{"compound": "zinc-blende GaAs", "space_group": "F-43m", "system": "Cr on Ga's site, in its lowest form at each charge", "method": "DD-r2SCAN", "P_min (q = 0), lowest principal value of the elastic dipole tensor P_ij (P > 0 for expansion) [eV]": -1.9, "intermediate eigenvalue of the elastic dipole tensor in charge state 0 (positive for lattice expansion) [eV]": -1.4, "elastic dipole tensor, max. principal value (q = 0, > 0 for expansion) [eV]": 4.9}
{"compound": "amorphous indium-zinc oxide (1:2 In:Zn)", "system": "O atom (bonded to 1 In and 3 Zn; 3.30 Å from the defect) at interstitial H (charge -1; as H on metal; nearest metals Zn at 1.6 Å, In at 1.9 Å, Zn at 2.1 Å, Zn at 2.6 Å and Zn at 3.2 Å)", "method": "r2SCAN", "remark": "not checked against measurements; a learned potential made the glass; usually not the lowest form at this charge; without the cell's charged background, about 0.2 eV higher per unit of positive charge; with the core hole its sign may differ", "O 1s BE shift (initial state only) vs. mean O BE of the defect-free film [eV]": -0.28, "initial-state oxygen 1s core-electron binding energy minus that of the same atom without the defect [eV]": -0.06}
{"compound": "orthorhombic (Pca2_1) HfO2(001) ferroelectric capacitor with Mo(110) electrodes at zero bias", "system": "8 cation planes thick, bcc Mo strained to fit the film, abrupt single-domain model, polarization counted from cubic fluorite, with 1 O added for each outermost cation at its top interface, polarized toward the top interface", "method": "r2SCAN+rVV10", "remark": "not checked against measurements", "change in electron barrier height at the top interface relative to the stoichiometric interface [eV]": -0.47}
{"compound": "S substituting for Cu at the Σ9 (221)[1-10] symmetric tilt grain boundary in fcc Cu", "system": "one S atom per 0.39 nm² of boundary, pulled along its normal at 0 K with the lateral lattice held, 80-site bicrystal 5.1 Å across at its narrowest with boundaries 12 Å apart", "method": "PBEsol", "remark": "not checked against measurements; usually a few % past an instability", "theoretical tensile strength (peak normal stress) [GPa]": 13.4}
{"compound": "Hf", "space_group": "No. 194", "system": "K in solid solution", "method": "optB86b-vdW on r2SCAN geometries", "remark": "the same calculation in r2SCAN missed its lab check on differences between solutes", "Q_vac (equilibrium, from the most stable site) [eV]": 2.92}
{"compound": "gaseous Co(MeCp)(C4H6)", "system": "name: (butadiene)(methylcyclopentadienyl)cobalt", "method": "ωB97M-V//ωB97X-D3(BJ)", "remark": "a ground state's spin is unsure", "contribution of cobalt 3d atomic orbitals to the molecular orbital holding the excess electron in the rearranged anion [%]": 91, "contribution of carbon 2p atomic orbitals to the molecular orbital holding the excess electron in the rearranged anion [%]": 7, "√⟨r²⟩ for the orbital holding the added electron in the rearranged anion [Å]": 1.0}
{"compound": "near-interfacial V_O center in the Al2O3 (amorphous)/β-Ga2O3(-201) stack", "system": "1.4 Å into the amorphous Al2O3 from interface 1, at a site bonded to 3 Al, Fermi level at the VBM of β-Ga2O3, against O2 molecules", "method": "HSE06", "remark": "one site in one model; not checked against measurements", "E^f (q = +1) [eV]": 3.39, "E^f (q = 0) [eV]": 6.89}
{"compound": "In-Ga-Zn oxide (amorphous, 1:1:4 metal atomic ratio)", "system": "Zn atom (bonded to 4 O; 3.87 Å from the defect) at an O vacancy holding two H (charge 0; as two H on metals; the missing O was bonded to 2 In and 2 Zn; nearest metals In at 2.0 Å, Zn at 2.1 Å, Zn at 2.2 Å, In at 2.9 Å and Ga at 3.1 Å)", "method": "LAK on r2SCAN geometries", "remark": "such values missed their lab check; a learned potential made the glass", "⁶⁷Zn quadrupolar coupling constant C_Q [MHz]": 30.6}
{"compound": "cluster of 2 rhodium atoms on a silanized, (101)-oriented α-cristobalite SiO2 substrate with 2.4 trimethylsilyloxy and 2.4 OH groups per square nanometre", "system": "lowest form found, unreacted with the surface", "method": "HSE06+D3(BJ)//r2SCAN+rVV10", "remark": "the same calculation in r2SCAN+rVV10 missed its lab check; an atom lies within the surface; may include a change of the surface itself; rests on an intact structure that is metastable against reacting with the surface", "cluster binding energy per atom vs. separated adatoms on the surface (positive = bound) [eV]": 0.45, "detachment energy of one atom to an isolated adatom [eV]": 0.89}
{"compound": "Mo interfacial diffusion along the coincidence boundary between Ir(111) and 3C-SiC(111) terminated by Si", "system": "matched at 4:3 surface cells, rotated by 30°, SiC strained by 1.9% and 1.9%", "method": "RPBE", "remark": "the same calculation in r2SCAN missed its lab check; an idealized interface", "Mo_Ir–V_Ir pair migration barrier along [-101] [eV]": 2.84, "Mo_Ir–V_Ir pair migration barrier along [1-21] [eV]": 2.84}
{"compound": "zinc-blende AlP", "space_group": "No. 216", "system": "lithium dopant on an aluminum site", "method": "HSE06", "remark": "a further charge may be stable", "lowest stable charge state q [e]": -2}
{"compound": "ordered ZnSe0.25S0.75", "space_group": "No. 215", "system": "silicon dopant on a zinc site, an ordered alloy", "method": "DD-RSH-CAM", "remark": "a charge may not be stable", "lowest stable charge state q [e]": -1}
{"compound": "amorphous In-Ga-Zn oxide (In:Ga:Zn = 1:4:1)", "system": "O atom (bonded to 1 In, 2 Ga and 1 Zn at 1.82 to 2.52 Å), defect-free, quenched sample 4", "method": "HSE06 on r2SCAN geometries", "remark": "such values missed their lab check; a learned potential made the glass; the sign means little, as η is near 1", "oxygen-17 quadrupolar coupling C_Q [MHz]": 4.31}
{"compound": "ZrN", "space_group": "No. 225", "system": "iridium dopant on a nitrogen site, rich limits set by the pure elements or spontaneous vacancies, ignoring other compounds", "method": "PBEsol on r2SCAN geometries", "remark": "not checked against measurements", "defect formation energy of dissolved Ir, Zr-rich chemical potentials, bulk Ir reference [eV]": 3.19, "defect formation energy of dissolved Ir, N-rich chemical potentials, bulk Ir reference [eV]": 6.16}
{"compound": "AlN", "system": "silver dopant on an aluminum site, charge -1, spin 1/2, about C3v symmetry, nucleus: Al with 4 N at 1.86 to 1.91 Å, 1.86 Å from the atom with the most spin, mean of 3 alike", "method": "HSE06", "remark": "the isotropic part lacks core polarization", "²⁷Al isotropic hyperfine coupling constant [MHz]": -14.8, "²⁷Al anisotropic hyperfine constant b (A∥ = a + 2b) [MHz]": 0.46}
{"compound": "the reaction Al(CH3)2Cl* → Al(CH3)2* + Cl* on Al-terminated RuAl(100) precovered with 2.5 (EtCp) per nm²", "system": "1.61 nm² cell", "method": "RPBE//rev-vdW-DF2", "remark": "the saddle has no imaginary mode on a rigid slab; the layer rearranges into a higher form than its reference, and a lower one may exist; the search may have missed a lower arrangement of the layer; any barrier to entering the layer is left out; the top lies below the separated reactants or products", "transition-state energy relative to the gas-phase reactant [eV]": 0.92}
{"compound": "gas-phase dissociative ionization e⁻ + MnCp(CO)2(NH3) → MnCp(CO)2 + NH3⁺ + 2 e⁻", "method": "ωB97M-V//ωB97X-D3(BJ)", "remark": "not checked against measurements; the double hybrid and the other functionals disagree; a ground state's spin is unsure", "thermochemical reaction threshold ΔE(0 K) [eV]": 11.11}
{"compound": "a-GeSe", "system": "reaction Ge-Se + HF → Ge-F + H-Se of one molecule with one Ge-Se bond, at one 2.4 Å bond picked as typical, with the attacked Ge bonded to 4 Se, and the leaving Se to 2 Ge at an angle of 98° to the bond", "method": "PBE0-D3(BJ) on r2SCAN+rVV10 geometries", "remark": "not checked against measurements; a learned potential made the glass", "reactant complex energy with respect to the isolated molecule and the empty glass [eV]": -0.22}
{"compound": "slab model of the orthorhombic Pca21 Hf0.5Zr0.5O2 (100) surface (free-standing, 6 cation layers)", "system": "polar axis c, Hf and Zr in alternate planes, 1×2 cell, bare, doped with 2 In for Hf and 1 O vacancy per 51 Å² cell, dopants in the outermost cation layer at the face with the lower vacuum level before doping", "method": "r2SCAN on r2SCAN+rVV10 geometries", "remark": "not checked against measurements; the doped film is only metastable", "solution energy per In, taking up bixbyite In2O3 and giving off monoclinic HfO2 [eV per In]": 0.197, "change in vacuum level difference upon doping (initially higher-E_vac face minus initially lower-E_vac face) [eV]": 0.17}
{"compound": "dissociation of adsorbed (CH3)3CNH2 into adsorbed CH3C(CH2)(CH3)NH2 and H on C6H6-precovered Mo(110) (1.7 C6H6 per nm²)", "system": "1.75 nm² cell", "method": "r2SCAN+rVV10//rev-vdW-DF2", "remark": "the same calculation in rev-vdW-DF2 missed its lab check on clean surfaces' barriers; any barrier to entering the layer is left out", "transition-state energy relative to the gas-phase reactant [eV]": -0.65}
{"compound": "Zr_Ta substitutional defect in amorphous Ta75Si25", "system": "mean over sites", "method": "RPBE on r2SCAN geometries", "remark": "not checked against measurements; a learned potential made the glass", "substitution energy with bulk Zr and bulk Ta as reference states [eV]": 0.36}
{"compound": "amorphous Ga2O3", "system": "O atom (bonded to 4 Ga; to 3 Ga without the defect; 2.73 Å from the defect) at an O vacancy (charge 0; the missing O was bonded to 3 Ga; nearest metals Ga at 2.1 Å, Ga at 2.1 Å, Ga at 2.3 Å, Ga at 3.0 Å and Ga at 3.2 Å)", "method": "r2SCAN", "remark": "not checked against measurements; a learned potential made the glass; with the core hole its sign may differ", "O 1s BE shift (initial state only) vs. mean O BE of the defect-free film [eV]": 0.10, "initial-state oxygen 1s core-electron binding energy minus that of the same atom without the defect [eV]": 0.27}
{"compound": "bilayer In2S3 in the α-In2Se3 structure, fourfold sides facing inward, on the sliding path from AcBbA BcCaB to AcBbA CaAbC stacking", "system": "at -4% biaxial strain, sites lettered from the bottom, anions in capitals", "method": "rev-vdW-DF2", "remark": "not checked against measurements; a layer's own planes slip at some shifts, so it may keep its form only by symmetry", "shear domain wall energy γ_DW from the Frenkel-Kontorova model [eV/nm]": 0.606, "tensile domain wall energy (Frenkel-Kontorova model) [eV/nm]": 1.153, "tensile domain wall width (Frenkel-Kontorova model) [nm]": 7.47}
{"compound": "InGaZnO4", "system": "recoiling O atom, layered, Ga/Zn-ordered structure, axes b < a < c, bonded to 1 Ga and 3 In, 182-atom cell at 0 K, kicked along [-0.93 1 -0.13], 51° from pointing at a bonded neighbour, on a line that passes 0.7 Å from the O atom 3.3 Å ahead, one trajectory after a recoil of 20.6 eV", "method": "PBEsol on r2SCAN geometries", "remark": "not checked against measurements; may be off, as a trajectory didn't conserve energy well", "maximum potential energy along the trajectory relative to the perfect crystal [eV]": 14.10}